First-principles data

crystal  symmetry  theory  calculated widest gap near the Fermi level [eV]  calculated gap between filled and empty levels [eV]
monoclinic Sr2ZrSnO6  P21/c, monoclinic  DD-PBE0  6.683  6.683